Simulation summary

formula; system; functional; remark; ⁶⁷Zn NMR quadrupolar coupling parameter C_Q [MHz]
amorphous InGaZnO4; "Zn atom (bonded to 4 O; 2.35 Å from the defect) at interstitial H (charge -1; as a hydroxyl; nearest metals Zn at 2.3 Å, Zn at 2.5 Å, Zn at 2.6 Å, In at 2.7 Å and Ga at 3.3 Å)"; HSE06 on r²SCAN geometries; "such values missed their lab check; a learned potential made the glass; it may ionize in a larger cell; metals trap two of the electrons, and in HSE06 such forms are almost never as stable as charge +1"; -15.8